Compound	Symmetry	Case	Theory	Remark	Result
Mn2SnF6	P-31m	(11-20) surface, 5.5 Å film	GGA-PBEsol	-	net spin moment 1.11 Bohr magnetons per atom
LaPt3B	P4mm	Au substituting for Pt (9-fold site), 16.7% Au	r²SCAN	-	lattice parameter a 4.040 Å; cell parameter along the c axis 5.225 Å; mean distance between the dopant and the closest atom 2.308 Å; volume change per atom 1.660 %
orthorhombic Be7FeCu8	Cmmm, no. 65	intermediate pair	HSE	-	DOS near E_F (about ±0.4 eV) 0.225 states/eV per atom; spin polarization near the Fermi level -5.97 %; net magnetic moment of the simulation cell (spin only) 6.377 μB; maximum spin magnetic moment on a single atom 3.237 μB
tetragonal Y4Mn3Re3Ni2Si8	I-42m, no. 121	-	vdW-DF2	-	net spin moment 0.30 Bohr magnetons per atom
tetragonal Nb3Si2	P4/mbm, no. 127	(1 0 0) face, 16.8 Å thin film	r²SCAN+SOC	doubtful: it includes the strain energy of another functional's geometry	surface energy 2.57 J/m²
hexagonal Fe6SiSnGe	P-6, no. 174	-	PET-OMat-S (machine-learned potential)	-	aggregate shear-wave velocity V_S 2.184 km s⁻¹; Debye temperature (elastic) 309.6 K
cubic Be4CoAl	F-43m, no. 216	substitutional Ir on the Co site, 1 of 8 replaced	HSE	-	calculated largest energy gap near the Fermi level 0.747 eV; calculated HOMO-LUMO energy gap ΔE_HL 0.747 eV
monoclinic Ca2HfPbO6	P21/c, no. 14	(0 1 0) face, 8.7 Å thin film	MACE-MPA-0 (machine-learned potential)	-	surface energy 1.08 J/m²
TiTa2Nb3Ru6	I4mm	neutral Ti-on-Nb antisite (next to 1 Nb, 8 Ru, 1 Ta and 4 Ti), 24-atom cell, from the pure elements	r²SCAN	-	energy of formation -1.16 eV
rhombohedral ordered Ga0.625Al0.375As	R3m, no. 160	neutral antisite As on the Ga sublattice (site 3 of 5), 48 atoms per supercell	HSEsol	-	calculated largest energy gap near the Fermi level 0.667 eV; calculated HOMO-LUMO energy gap ΔE_HL 0.667 eV
CrCuAl2	P4/mmm	Mn substituting for Cr, 1 in 8	HSE	doubtful: it includes the strain energy of another functional's geometry	substitutional energy -0.37 eV
orthorhombic PtPd8Sn2	Immm, no. 71	(0 0 1) face, 5.9 Å thin film	LDA	-	work function 5.10 eV
triclinic VPt2S4Te2	P-1, no. 2	neutral antisite Te on the vanadium sublattice, 36 atoms per supercell	r²SCAN	-	DOS near E_F (about ±0.4 eV) 0.204 states/eV per atom; spin polarization near the Fermi level 44.02 %; net magnetic moment of the simulation cell (spin only) 4.991 μB; maximum spin magnetic moment on a single atom 1.815 μB
CaSc4Ga5	P4/mmm	(110) surface, 9.5 Å film	HSE03	-	DOS near E_F (about ±0.2 eV) 0.442 states/eV per atom
rhombohedral ordered Ga0.5Al0.5Bi	R3m, no. 160	(11-20) face, 9.0 Å thin film	HSE	-	E_vac − E_VBM 4.52 eV
Zn2ZrF8	C2/m	(110) surface, 11.2 Å film	HSE	-	EA 3.33 eV